Calculated properties

Within r2SCAN+rVV10//rev-vdW-DF2, the dissociation step *SiIN(CH$_{3}$)$_{2}$ → *N(CH$_{3}$)$_{2}$ + *SiI on the (0001) facet of Ti$_{5}$Si$_{3}$ terminated by both Si and Ti (remark: the same calculation in rev-vdW-DF2 missed its lab check; run without spin, with rev-vdW-DF2's change with spin added; the program warned about an electronic state) is found to have an energy barrier for the surface reaction from the adsorbed initial state of 1.26 eV.
Within optB88-vdW//rev-vdW-DF2, the reaction Ru(EtCp)(dmpd)* → Ru(dmpd)* + (EtCp)* on Ru(0001) precovered with 1.3 dmpd per nm² (1.59 nm² cell, dmpd: 2,4-dimethylpentadienyl) (remark: the same calculation in rev-vdW-DF2 missed its lab check on clean surfaces' barriers; the path may rise further; a lower path may have been missed; only an estimate, as no saddle converged) is found to have an energy barrier for the surface reaction from the adsorbed initial state of 1.98 eV and a saddle-point energy with respect to the gaseous reactant of 0.62 eV.
Within rev-vdW-DF2, the reaction cyclo[C(CHC)CH(O)CHCCH]* → CHCCHCH(O)CCHC* on Rh(100) (remark: this method missed its lab check) is found to have an energy barrier for the surface reaction from the adsorbed initial state of 0.77 eV.
Within optB88-vdW//rev-vdW-DF2, the decomposition of adsorbed Ir(CH$_{2}$CHCH$_{2}$)$_{3}$ to adsorbed Ir(CH$_{2}$CHCH$_{2}$)$_{2}$ and CH$_{2}$CHCH$_{2}$ over the iridium (211) surface with 2.2 preadsorbed CH$_{2}$CHCH$_{2}$ per square nanometer (periodic surface cell of 1.82 square nanometres) (remark: the same calculation in rev-vdW-DF2 missed its lab check on clean surfaces' barriers) is found to have an energy barrier for the surface reaction from the adsorbed initial state of 0.19 eV, a saddle-point energy with respect to the gaseous reactant of -2.30 eV and a ΔΔE_TS (covered − clean, each vs. gas phase) of 2.83 eV.
Within optB88-vdW//rev-vdW-DF2, the elementary step CHCHCHC* → CCHCHC* + H* at the Al/Ru-terminated (110) surface of RuAl (remark: the same calculation in rev-vdW-DF2 missed its lab check) is found to have an energy barrier for the surface reaction from the adsorbed initial state of 0.25 eV.
the reaction AlH(CH3)2* → AlH(CH3)* + CH3* on Al/Ir-terminated IrAl(110) precovered with 7.8 CH3 per nm² (1.02 nm² cell) was studied in r2SCAN+rVV10//rev-vdW-DF2 (remark: the same calculation in rev-vdW-DF2 missed its lab check on clean surfaces' barriers; an adsorbed state may be short-lived; the saddle has no imaginary mode on a rigid slab; the surface itself rearranges; the layer rearranges into a higher form than its reference, and a lower one may exist), where its energy barrier for the surface reaction from the adsorbed initial state equals 1.73 eV.
Within optB88-vdW//rev-vdW-DF2, the reaction Ti(N(CH3)2)2Cl2* → Ti(N(CH3)2)2Cl* + Cl* on Al-terminated γ-TiAl(110) precovered with 7.3 Cl per nm² (1.37 nm² cell) (remark: the same calculation in rev-vdW-DF2 missed its lab check on clean surfaces' barriers; the surface itself rearranges; the layer rearranges into a lower form than its reference; the layer has a lower arrangement that the search missed; the saddle has no imaginary mode on a rigid slab; counts from the reactant's rearranged layer; the top may be too high, as its layer is in a higher form than the reactant's; the search may have missed a lower arrangement of the layer; may include a further rebuilding of the surface; the layer is metastable) is found to have an energy barrier for the surface reaction from the adsorbed initial state of 0.71 eV.
Within RPBE//rev-vdW-DF2, the reaction Al(CH3CH(CH2)CH3)3Cl* → Al(CH3CH(CH2)CH3)2Cl* + CH3CH(CH2)CH3* on Al/Cu-terminated θ-CuAl2(101) is found to have an energy barrier for the surface reaction from the adsorbed initial state of 0.50 eV.